A neutral N-site vacancy (V_N) (next to 1 Hf and 5 Ti) in tetragonal HfTi2N3 [#129] (48-atom supercell) was studied in DFT-r2SCAN, where its DOS within ~0.4 eV of EF equals 0.400 states/eV per atom. rhombohedral W7Co6 [#166] was studied in r2SCAN+rVV10, where its DOS within ~0.4 eV of EF equals 0.813 states/eV per atom. W substituting for Na (W_Na) (site 1 of 2) in C14 Laves phase Na2Ba [#194] (1 of 24 replaced) was studied in DFT-r2SCAN, where its DOS within ~0.4 eV of EF equals 0.917 states/eV per atom. hexagonal ordered Sc1.5In0.5N [#194] was studied in AM05, where its DOS within ~0.4 eV of EF equals 0.355 states/eV per atom. cubic Al12Si [#204] was studied in rev-vdW-DF2 (remark: doubtful), where its DOS within ~0.4 eV of EF equals 0.442 states/eV per atom. Cl substituting for Te (Cl_Te) in hexagonal ordered NbSe1.5Te0.5 [#187] (1 of 6 replaced) was studied in rVV10, where its DOS within ~0.4 eV of EF equals 0.778 states/eV per atom. Within DFT-PBEsol, Hf substituting for Mo (Hf_Mo) in gamma-molybdenum monocarbide (1 of 18 replaced) is found to have a DOS within ~0.4 eV of EF of 0.300 states/eV per atom. Within DFT-PBEsol, neutral antisite Al on the Ni sublattice (Al_Ni) (site 4 of 4) in tetragonal Ta2Ni9Al [#123] (48-atom supercell) is found to have a DOS within ~0.4 eV of EF of 0.821 states/eV per atom. Within DFT-HSE06, neutral H at an interstitial site (H_i) in tetragonal YSc2InN [#123] (30-atom supercell) is found to have a DOS within ~0.4 eV of EF of 0.377 states/eV per atom. Within DFT-PBEsol, tetragonal Ca2Ta2NiPd11 [#139] is found to have a DOS within ~0.4 eV of EF of 0.637 states/eV per atom and a CaTaPd6–CaTaNi6 mixing energy (P4/mmm endmembers as reference) of 35.84 meV atom⁻¹. S substituting for Cl (S_Cl) in tetragonal La3Ga4Cl [#140] (1 of 4 replaced) was studied in DFT-r2SCAN, where its DOS within ~0.4 eV of EF equals 0.329 states/eV per atom. Pt substituting for Ir (Pt_Ir) in trigonal SrLaIr2Ga2 [#164] (1 of 8 replaced) was studied in DFT-HSE06, where its DOS within ~0.4 eV of EF equals 0.487 states/eV per atom. Within DFT-r2SCAN, tetragonal Ca5In [#123] is found to have a DOS within ~0.4 eV of EF of 0.876 states/eV per atom. Within optPBE-vdW, vanadium substituting for Ta (site 3 of 3) in trigonal ZrTa5Al2C4 [#164] (1 of 20 replaced) is found to have a DOS within ~0.4 eV of EF of 0.302 states/eV per atom. rhombohedral In3Te4 [#166] was studied in rVV10, where its DOS within ~0.4 eV of EF equals 0.311 states/eV per atom. Within rev-vdW-DF2, Ge substituting for Al in V2Ir3Al [P4/mmm] (1 in 4) is found to have a DOS within ~0.4 eV of EF of 0.767 states/eV per atom. Within r2SCAN+rVV10, Ni substituting for Si (Ni_Si) (next to 6 Hf and 2 Si) in monoclinic hafnium disilicide [#15] (1 of 20 replaced) is found to have a DOS within ~0.4 eV of EF of 0.238 states/eV per atom. Within BEEF-vdW, trigonal Ba3FeTa2O9 [#164] is found to have a DOS within ~0.4 eV of EF of 0.203 states/eV per atom, a spin polarization P close to the Fermi level of -100 % and a largest on-site spin moment of 3.632 μ_B. Within DFT-r2SCAN, Lu substituting for Ti (Lu_Ti) (15-fold site) in hexagonal Ti5Ge3 [#193] (1 of 20 replaced) is found to have a DOS within ~0.4 eV of EF of 0.662 states/eV per atom. A neutral Se-site vacancy (V_Se) (site 2 of 2) in monoclinic Y4GaTeSe2 [#10] (32-atom supercell) was studied in HSE03, where its DOS within ~0.4 eV of EF equals 0.374 states/eV per atom. Within HSEsol, Sn substituting for Nb (Sn_Nb) (site 1 of 2) in hexagonal CoNb3S6 [#182] (1 of 12 replaced) (remark: doubtful: a missing or small moment may come from starting with too little spin, or none) is found to have a DOS within ~0.4 eV of EF of 0.229 states/eV per atom. Within r2SCAN+rVV10, tetragonal Cu9Al2Ge [#123] is found to have a DOS within ~0.4 eV of EF of 0.280 states/eV per atom. Within BEEF-vdW, Si substituting for Ge (Si_Ge) in tetragonal HfCoGe [#129] (1 of 8 replaced) is found to have a DOS within ~0.4 eV of EF of 0.716 states/eV per atom. A neutral Co-on-Cu antisite in Ru2CoCu [P-6m2] (36-atom cell) was studied in DFT-PBEsol, where its DOS within ~0.4 eV of EF equals 1.142 states/eV per atom, its spin polarization P close to the Fermi level equals 9.80 % and its largest on-site spin moment equals 1.171 μ_B. Within HSE12s, tetragonal VCo2Ge [#139] (remark: doubtful: this method may have relaxed the cell to another structure than the given one) is found to have a DOS within ~0.4 eV of EF of 0.232 states/eV per atom, a spin polarization P close to the Fermi level of 6.38 % and a largest on-site spin moment of 1.776 μ_B. P substituting for C (site 1 of 5) in WSi4C5 [R3m] (6.67% P) was studied in rev-vdW-DF2, where its DOS within ~0.4 eV of EF equals 0.228 states/eV per atom. Within r2SCAN-L, tetragonal PtAl2In2Ga [#115] is found to have a DOS within ~0.4 eV of EF of 0.306 states/eV per atom and a PtAl4Ga–PtIn4Ga mixing energy (P4/mmm endmembers as reference) of 82.71 meV atom⁻¹. Within DFT-r2SCAN, a neutral O interstitial in MnAu9Ag2 [P4/mmm] (24-atom cell) (remark: not the ground state) is found to have a DOS within ~0.4 eV of EF of 0.279 states/eV per atom, a spin polarization P close to the Fermi level of -7.13 %, a total magnetization of the cell of 9.332 μ_B and a largest on-site spin moment of 4.387 μ_B. Within DFT (LDA), tetragonal ScTi2Ir9 [#123] is found to have a DOS within ~0.4 eV of EF of 0.849 states/eV per atom. rhombohedral Ta6C3N [#146] was studied in DFT-HSE06, where its DOS within ~0.4 eV of EF equals 0.325 states/eV per atom. Ag substituting for Cu (Ag_Cu) (next to 8 Al and 2 Ru) in tetragonal RuIrCu2Al8 [#89] (1 of 8 replaced) was studied in DFT-HSE06, where its DOS within ~0.4 eV of EF equals 0.365 states/eV per atom. Within DFT-PBEsol, Mn substituting for Ru (Mn_Ru) (site 2 of 2) in rhombohedral Mg3RuO6 [#148] (1 of 4 replaced) is found to have a DOS within ~0.4 eV of EF of 0.387 states/eV per atom, a spin polarization P close to the Fermi level of 62.46 %, a total magnetization of the cell of 7 μ_B and a largest on-site spin moment of 2.055 μ_B.